First-principles data

r²SCAN with HSE06 band edges gives a chromium-for-terbium substitution (Cr_Tb) in S₃Tb₂ [Pnma, orthorhombic] (on the 4c site with fractional coordinates (0.19, 0.25, 0.5)) a number of unpaired electrons outside 4f shells in charge state +2 of 3.

HSE06 predicts that the aluminum–boron complex (Al_Ge–B_Ge) in diamond-cubic Ge has a pairing energy (Fermi level at the valence band maximum, isolated defects minus complex) of -0.23 eV, a pairing energy (Fermi level in the middle of the gap, isolated defects minus complex) of -0.23 eV, a pairing energy (Fermi level at the conduction band minimum, isolated defects minus complex) of -0.23 eV and a pairing energy (neutral defects, isolated defects minus complex) of -0.23 eV.

r²SCAN gives Ag₅CaY₄(100) surface [P4/mmm, tetragonal] (terminated by 2 Ag (out of 5 Ag) over CaY₄ and, on the other side, terminated by 3 Ag (out of 5 Ag) over CaY₄) an average surface energy of the two slab faces of 1.20 J/m2 and a mean surface stress (fxx + fyy)/2 (tension positive) of 0.4 N/m.

HSE06 predicts that a missing nitrogen atom (v_N) in Ge₂N₆Sr₅ [C2/c, monoclinic] (Wyckoff site 8f, x = 0.22, y = 0.07, z = 0.44) has a (3+/2+) level relative to the valence band maximum of 0.56 eV, a (3+/2+) level's depth below the conduction band minimum of 1.95 eV, a (2+/+) level relative to the valence band maximum of 0.74 eV, a (2+/+) level's depth below the conduction band minimum of 1.77 eV, a (+/0) level relative to the valence band maximum of 2.07 eV and a (+/0) level's depth below the conduction band minimum of 0.44 eV.

RPA+ on r²SCAN's orbitals predicts that B migration by the interstitial mechanism in GaN (wurtzite, charge +3) (remark: this method missed its lab check) has an activation energy for migration in the (0 0 1) plane of 1.29 eV.

r²SCAN predicts that BiFeO₄(100) surface [I4₁md, tetragonal] (terminated by O over BiFeO₂) has a direction-averaged surface stress (tensile positive) of 1.2 N/m.

r²SCAN+rVV10 gives AuLaSSrTe₂(011) surface [Cmcm, orthorhombic] (terminated by Au (out of AuTe) over Te (out of AuTe) and S) a displacement of surface gold atoms away from the middle of the slab of -0.48 angstrom.

HSE06 predicts that a hafnium interstitial (Hfᵢ) in orthorhombic-I HfO₂ [Pbca, orthorhombic] has a (5+/4+) level relative to the valence band maximum of 0.31 eV, a (5+/4+) level's depth below the conduction band minimum of 5.66 eV, a (4+/3+) level relative to the valence band maximum of 3.69 eV, a (4+/3+) level's depth below the conduction band minimum of 2.28 eV, a (+/0) level relative to the valence band maximum of 4.48 eV and a (+/0) level's depth below the conduction band minimum of 1.49 eV.